According to r2SCAN meta-GGA, Zr4NbAgIn2 (I4/mcm) (remark: the magnetic order is undecided) has a largest local moment of 0.54 μB, a volume magnetization μ0M of 0.00 T, an absolute spin polarisation at the Fermi level of 0.00 % and an energy gain of the FM state over the most stable alternative spin configuration of -2.2 meV per magnetic atom. At the RPBE against the same structure level, Sc2Ni (Fd-3m, cubic) (compare: structure) shows a relative energy ΔE_RPBE with respect to the trial's reported lower-energy structure of 11 meV/atom. According to r2SCAN+rVV10, SbO(PO4) (P4/n) has a formation energy of -2.0 eV atom⁻¹. At the r2SCAN+rVV10 level, Hg2Cd2TeSe3 (C2) shows a B0 of 50 GPa. At the r2SCAN+rVV10 level, Ba3Zr2S7 (C2, monoclinic) shows a formation energy of -2.2 eV atom⁻¹. At the DFT (PBEsol) level, Hf7N (P6_3/mmc, hexagonal) shows a formation energy of -0.5 eV atom⁻¹. According to HSE06 hybrid DFT, MgSi(BO3)2 (R-3, rhombohedral) has a calculated minimum direct band gap of 8.05 eV. At the r2SCAN+rVV10 level, Hg10GeTcTe4S8 (P1, triclinic) shows a formation energy of -0.1 eV atom⁻¹. According to r2SCAN meta-GGA, NaHf2Ta4Bi2 (Amm2, orthorhombic) has a mass per unit volume of 12.50 g/cm^3, a decomposition energy (negative if stable) of 80 meV/atom, an E_coh per atom of 5.68 eV atom⁻¹ and a DOS at EF of 0.89 per eV per atom. According to r2SCAN meta-GGA, HfZr3Si5Se (Cmcm, orthorhombic) has a calculated energy gap of 0.0 eV. According to r2SCAN meta-GGA, SrCa2Ru2Al2B (P4/mmm, tetragonal) has a volume per atom of 24 A^3/atom. At the r2SCAN meta-GGA level, Li2HgSiO4 (Pnma, orthorhombic) shows a B0 of 85 GPa.